DFT results

We ran PBEsol ΔSCF on r2SCAN+rVV10 geometries on an O atom (in C2F3O2; bonded to C; accepting an H bond from O) of the adsorbed product of the step OH* + CF3COOH → O2CCF3* + H2O on SnO$_2$(110) (rutile), hydroxylated, with 4.7 terminal OH/nm² and 4.7 bridging OH/nm² (surface coverage 0.78 nm⁻²) (remark: its lab check passed, but had no case like this; the product may have lower forms) and found that its O 1s binding energy (referenced to the vacuum level of the adsorbate-free surface, calibrated to one measured line) is 537.31 eV and its ΔE$_B$(O 1s) relative to the substrate line is 1.37 eV.
We ran r2SCAN ΔSCF on HSE06 geometries on an added Cl atom (bonded to 1 Si at 2.04 Å; 1.3 Å into the amorphous SiO2 from the Si/SiO2 interface at the channel's lower face) at a Si dangling bond (backed by two Si and one O) with added Cl (charge 0; 0.4 Å into the amorphous SiO2 from the Si/SiO2 interface at the channel's lower face) in a stack of lanthanum-doped HfO$_2$/SiO$_2$ on (001) silicon (remark: atoms' shifts narrowly missed their lab check; one small model of the interface) and found that its Cl 2p3/2 BE (vs. Si VBM, calibrated to one measured peak) is 198.84 eV.
We ran r2SCAN+rVV10 with HSE06 band edges on Al$_{\mathrm{i}}$ in Ge$_4$SeS$_3$ (space group #2) (atomically ordered alloy, each species in equilibrium with its pure elemental phase) (remark: a lower state may be missing; not checked against measurements) and found that its formation energy for E$_F$ in the middle of the band gap is 0.57 eV and its thermodynamically stable charge state at E$_F$ = E$_{VBM}$ + E$_g$/2 is 1 e.
We ran TASK on r2SCAN geometries on Se-doped AlAs (F-43m, 3.4×10²⁰ cm⁻³, 1.56% of As sites substituted) (periodic charge-neutral doping, pristine r2SCAN lattice constants, SOC not included) (remark: the same calculation in HSE06 missed its lab check) and found that its theoretical doped-minus-undoped band gap difference using the host-like band edges is -0.026 eV.
We ran rev-vdW-DF2 on the reaction Ni(tmeda)Cl2(g) + 3 Al(CH3)3(g) → NiAl(s) + 2 Al(CH3)2Cl(g) + tmeda(g) + 5 CH3(g) (tmeda: tetramethylethylenediamine) (remark: this method missed its lab check, putting depositions too far uphill) and found that its reaction energy without zero-point or thermal corrections is 5.89 eV, its ΔG$_{rxn}$ (200 °C, each gas at 1 bar) is 2.57 eV, its ΔG$_{rxn}$ (300 °C, each gas at 1 bar) is 1.98 eV and its ΔG$_{rxn}$ (400 °C, each gas at 1 bar) is 1.41 eV.
When the band of the Mo-Cl stretch of Cl bonded to Mo (one mode per cell) at the reacting site before the step MoO2Cl* → MoO2* + Cl* (earlier: MoO2Cl2 dissociates at its bond to Cl) on Rh(111) with no preadsorbed species (supercell cross-section 1.0 nm²) is calculated with PBEsol (remark: such values missed their lab check in r2SCAN+rVV10), the harmonic frequency ω is 413 cm-1.
When an O atom (bonded to 2 Ga and 1 Zn; 3.95 Å from the defect) at an O vacancy (charge +2; the missing O was bonded to 2 Ga and 2 Zn; nearest metals Ga at 2.2 Å, Ga at 2.4 Å, Zn at 2.5 Å, Zn at 2.8 Å and Ga at 3.4 Å) in amorphous ternary oxide containing gallium and zinc in a mole ratio of 5 to 1 is calculated with LAK on r2SCAN geometries (remark: such values missed their lab check; a learned potential made the glass), the ¹⁷O quadrupolar coupling constant C_Q is 4.91 MHz.
We ran HSE06 on a Si vacancy near the interface of Si2N2O on Si(001) (5.0 Å into the Si from interface 2, at a site bonded to 4 Si) (remark: one site in one model; one charge is only metastable; a nearby site is lower; a lower state of another sort isn't counted; its rebonding leaves an atom further out short of a bond; not converged with the cell's size; this method missed its lab check) and found that its Fermi energy relative to the Si VBM at which charge states +2 and +1 are equally stable is -0.07 eV, its thermodynamic transition level (+2/+1), energy below the conduction band minimum of Si is 1.19 eV, its thermodynamic transition level ε(+2/+1) relative to the valence band maximum of amorphous Si$_2$N$_2$O is 1.73 eV, its E$_c$ − E(+2/+1), amorphous Si$_2$N$_2$O is 3.28 eV, its Fermi energy relative to the Si VBM at which charge states +1 and 0 are equally stable is -0.05 eV and its thermodynamic transition level (+1/0), energy below the conduction band minimum of Si is 1.17 eV.
When the (O$_{\mathrm{i}}$–Zr$_{\mathrm{La}}$) defect complex in hexagonal lanthanum oxide (space group #164) (charge 0, spin 1/2, about Cs symmetry, nucleus: La with 8 O at 2.38 to 2.98 Å, 2.98 Å from the atom with the most spin, mean of 2 alike) is calculated with PBEsol on HSE06 geometries (remark: this charge is never the stable one), the local spin population from Voronoi analysis is -0.007 electrons.
When a shorted capacitor of polar (Pca21) Hf0.5Zr0.5O2 (001) between Ti-ended TiN(111) electrodes (8 cation planes thick, ordered alloy, rock-salt TiN strained to fit the film, abrupt single-domain model, polarization counted from cubic fluorite, with W in place of all the outermost cations and 1 O added for each outermost cation at its top interface, polarized toward the top interface, planes counted from the interface that the polarization points away from) is calculated with r2SCAN+rVV10 (remark: not checked against measurements), the polar cation–anion off-centring along the film normal in cation layer 2 is 0.32 Å, the polar cation–anion off-centring along the film normal in cation layer 3 is 0.33 Å, the polar cation–anion off-centring along the film normal in cation layer 4 is 0.34 Å, the polar cation–anion off-centring along the film normal in cation layer 5 is 0.35 Å, the polar cation–anion off-centring along the film normal in cation layer 6 is 0.35 Å and the polar cation–anion off-centring along the film normal in cation layer 7 is 0.38 Å.
When the second transition state in the aqueous cleavage of the Si-C bond of SiF3-C6H5 (a cluster model of a low-k film, as made or after a plasma) by water (3 further explicit waters, in pure water, associative path; at this point: Si-C breaks and 3 H transfers) is calculated with ωB97M-V/SMD//B3LYP-D4, the Si-C Wiberg bond order (bond to the leaving group) is 0.55, the intrinsic atomic orbital partial charge on the central silicon atom is 1.95 e and the IAO charge q(C) of the leaving atom is -0.54 e.
When GaAlAs2 (P-4m2) with S on 6.25% of the As sites (1.4×10²¹ cm⁻³) (ordered alloy, periodic array of neutral dopants, at the undoped r2SCAN lattice, no spin-orbit coupling) is calculated with HSE06 on r2SCAN geometries (remark: this method missed its lab check), the theoretical doped-minus-undoped band gap difference using the host-like band edges is -0.021 eV.
We ran r2SCAN-D4//ωB97X-D3(BJ) on the gas-phase silylation Co(acac)2 + SiH2Cl2 → Co(SiHCl2)(acac) + Hacac (Hacac: acetylacetone (enol), acac: acetylacetonate) (remark: not checked against measurements) and found that its H(products) − H(reactants) at 298 K is 153.9 kJ mol⁻¹.
We ran PBEsol on an uncharged 180° domain wall in an SnS-type monolayer of Ge2SSe (Ge and S above, Ge and Se below) (started on a row with a lower metal, two walls per 10 cells) (remark: not checked against measurements; the wall may be at a saddle, and functionals differ widely) and found that its domain wall energy (negative if stripe domains are favored) is 48.22 meV/Å, its wall width (steepest-slope definition, between rows) is 6.1 Å and its maximum polar displacement between domain walls normalized to the single-domain value is 0.98.
We ran harmonic transition-state theory on r2SCAN+rVV10//rev-vdW-DF2 on the reaction SiH2I2* → SiH2I* + I* on Si-terminated PtSi(011) (axes b < a < c) precovered with 4.4 PF3 per nm² (1.58 nm² cell) (remark: the same calculation in rev-vdW-DF2 missed its lab check on clean surfaces' barriers; the layer has a lower arrangement that the search missed; the surface itself rearranges; the layer rearranges into a higher form than its reference, and a lower one may exist; the search may have missed a lower arrangement of the layer) and found that its log₁₀ of the forward rate constant k$_f$ (s⁻¹) at 200 °C is 5.8, its log₁₀ of the forward rate constant k$_f$ (s⁻¹) at 300 °C is 7.0 and its log₁₀ of the forward rate constant k$_f$ (s⁻¹) at 400 °C is 7.8.
When the transition state in the aqueous cleavage of the W-O bond of WO2(OH)-OWO2OH (a cluster model of WO3) by acid hydrolysis with H3O⁺ (2 further explicit waters, etchant at 1 mol/L, hydrolysis; at this point: W-O breaks) is calculated with B3LYP-D4/C-PCM, the interatomic distance r(W-O) for the bond to the departing group is 3.004 Å and the magnitude of the imaginary vibrational frequency is 46 cm-1.
When SiC (space group F-43m) (in uniaxial strain normal to (100), lateral lattice held) is calculated with r2SCAN (remark: past the first instability in r2SCAN; on a coarse k-mesh that may miss the band edges), the band gap at the r2SCAN maximum stress is 0.00 eV.
We ran HSE06-D3//r2SCAN+rVV10 on SiH$_3$(NiPr$_2$) adsorbed on hydroxylated wurtzite ZnO(0001) with 5.6 bridging OH per nm² (coverage 0.92 per nm², reacted: split into SiC6H16N (on O) and H (on Zn), 1 Si-H bond opened) (remark: not checked against measurements; the slab has an unscreened polarization field; other products may be lower) and found that its reactive chemisorption energy, gas-phase reference (negative = exothermic) is -2.27 eV.
When an extra Rh atom in borophosphosilicate glass with three B and two P to 14 Si (charge +3, Fermi level at mid-gap, mean over cells' lowest sites) is calculated with HSE06 on r2SCAN geometries (remark: not checked against measurements; the glass is a bond-switching model), the incorporation energy relative to an isolated Rh atom is 3.79 eV.
We ran TASK on r2SCAN geometries on Sn-doped GaN (P63mc, 2.78% of N sites substituted, 1.2×10²¹ cm⁻³) (periodic charge-neutral doping, pristine r2SCAN lattice constants, SOC not included) (remark: not checked against measurements) and found that its root-mean-square matrix element for hole scattering by dopants, multiplied by the cell volume, at wavevector transfer 0.61 Å⁻¹ and 0.17 eV from the band edge is 62 eV Å³.
We ran HSE06 on r2SCAN geometries on an O atom (bonded to 3 Ga at 1.84 to 2.01 Å) in amorphous-phase Ga$_2$O$_3$ (defect-free, melt-quenched sample 5) (remark: such values missed their lab check; a learned potential made the glass) and found that its ¹⁷O quadrupolar coupling constant C_Q is 6.22 MHz.
When cleavage along the (10-10) plane of molybdenum monocarbide (space group #187) (WC-type, stepped cleavage, 5.64 × 5.82 Å surface cell) is calculated with r2SCAN+rVV10 on r2SCAN geometries (remark: not checked against measurements), the relaxed W$_{sep}$ (two-surface total, lowest-energy r2SCAN geometry found) is 6.85 J/m^2.
We ran LAK with a full core hole on r2SCAN geometries on an O atom (neighbours In at 2.09 Å (which has 5 O), Zn at 2.15 Å (4 O), Zn at 2.16 Å (5 O), In at 2.26 Å (6 O)) in a-InGaZnO (In:Ga:Zn = 5:1:6) (defect-free, melt-quenched sample 5, broadened by 1 eV, energy scale aligned to the experimental peak of ZnO) (remark: such values missed their lab check; a learned potential made the glass) and found that its onset energy of the oxygen K-edge NEXAFS spectrum at the 0.25 Mb level is 530.79 eV, its E$_{centroid}$ (O K-edge XAS, 528–548 eV) is 538.09 eV, its energy position of peak 1 of 4 in the O K-edge X-ray absorption near-edge structure is 533.4 eV, its O K-edge absorption peak energy (2nd of 4 peaks) is 538.0 eV, its O K-edge absorption peak energy (3rd of 4 peaks) is 540.0 eV and its position of the 4th of 4 absorption peaks at the O K edge is 544.0 eV.
We ran r2SCAN+rVV10 on a 2-atom W cluster on TiN(111), with a full layer of NH in the places of the next N (remark: an idealized termination; this method missed its lab check; reactions weren't searched for, so a lower one may exist) and found that its energy difference E(surface bonds broken) − E(lowest intact form) is -3.20 eV.
When cleavage on the (210) plane of NaCl (space group Fm-3m) (with a stepped cut in a cell of 5.60 × 12.52 Å) is calculated with r2SCAN+rVV10 on r2SCAN geometries (remark: not checked against measurements), the relaxed W$_{sep}$ (two-surface total, lowest-energy r2SCAN geometry found) is 0.761 J/m^2.
We ran HSE06 on Al on Si's site next to interstitial Li in α-quartz SiO2 (space group P3221) (charge -1, spin 1/2, about C1 symmetry, nucleus: O with 2 Si at 1.60 to 1.63 Å, 3.63 Å from the atom with the most spin) (remark: this charge is never the stable one) and found that its p contribution to the site's PAW-sphere spin magnetisation is 0.016 electrons.
We ran HSE06 on an O vacancy near the interface of orthorhombic Hf$_{0.5}$Zr$_{0.5}$O$_2$(100) on amorphous Al$_2$O$_3$ (site 3.3 Å inside orthorhombic Hf$_{0.5}$Zr$_{0.5}$O$_2$, counted from interface 1, coordinated to 1 Hf and 2 Zr) (remark: one site in one model; this method missed its lab check) and found that its vertical transition level ε$_v$(+2 → +1) above the orthorhombic Hf$_{0.5}$Zr$_{0.5}$O$_2$ valence band maximum is 4.93 eV, its relaxation energy after the vertical transition from charge +2 to +1 is 1.10 eV, its vertical transition level ε$_v$(+1 → +2) above the orthorhombic Hf$_{0.5}$Zr$_{0.5}$O$_2$ valence band maximum is 2.65 eV, its relaxation energy after the vertical transition from charge +1 to +2 is 1.18 eV and its ΔQ between the relaxed geometries of charge states +2 and +1 is 4.0 amu^½ Å.
When the (N$_{\mathrm{O}}$–Ga$_{\mathrm{In}}$) defect complex in bixbyite indium oxide (lowest formation energy configuration for each q) is calculated with HSE06 (remark: its two charges lie on unlike sites or axes; not checked against measurements), the E(0/-) - E$_{VBM}$ is 2.05 eV, the dε(0/-1)/dP, referenced to the VBM is 6 meV/GPa and the pressure coefficient of the energy separation from the (0/-1) level up to the CBM is 31 meV/GPa.
We ran HISS on N on O's site in amorphous Ga-Zn oxide (Ga:Zn = 1:2) (at an O site originally bonded to Ga at 1.89 Å, Ga at 1.95 Å, Zn at 2.09 Å, Zn at 2.15 Å) (remark: a learned potential made the glass; not checked against measurements, and a related check on crystals missed; a single hole may be bound too weakly; one site in one model; may include the glass's own relaxation) and found that its E$_{CBM}$ - E(+/0) is 1.20 eV, its E$_{CBM}$ - E(0/-) is 1.53 eV, its E(+/0) - E$_{VBM}$ is 2.50 eV and its E(0/-) - E$_{VBM}$ is 2.17 eV.
When a Co atom (bonded to 5 C, and to Mo of the surface) of intact adsorbed dicobalt hexacarbonyl tert-butylacetylene on bare (110)-oriented molybdenum surface (surface coverage 0.65 nm⁻²) is calculated with r2SCAN on r2SCAN+rVV10 geometries (remark: partly dissociated, with a bond stretched by over 18%), the Q$_{Bader}$ of Co (ground state) is 0.44 e, the final-state partial charge on Co from Bader analysis, including the charge of the core hole is 0.31 e and the increase in the adsorbate's Bader electron population with the core hole (an overestimate of the charge transfer) is 0.95.
We ran r2SCAN+rVV10 on individual Cs atom on a free-standing 1H-WS$_2$ membrane with a defect cut from its upper face by removing one W and three S atoms bonded to it (remark: not checked against measurements) and found that its top-to-bottom penetration barrier (E$_b$) from the as-landed adsorbed state is 5.41 eV and its bottom-to-top penetration barrier (E$_b$) from the as-landed adsorbed state is 5.42 eV.
When the band of the O-H stretch of hydrogen-bonded OH bonded to two Zn (one mode per cell) at the reacting site before the step O-H* + O-SiH2(NHtBu)* → (O)2SiH2* + tBuNH2 (earlier: SiH2(NHtBu)2 binds at O-H and loses NHtBu as tBuNH2) on OH-terminated amorphous InGaZnO$_4$ (6.9 OH nm⁻²) (supercell cross-section 1.2 nm²) is calculated with PBEsol (remark: not checked against measurements; one small patch, and a learned potential made the glass; rough, from few k-points), the integrated IR absorption intensity per cell, summed over both in-plane polarisations is 500 km/mol.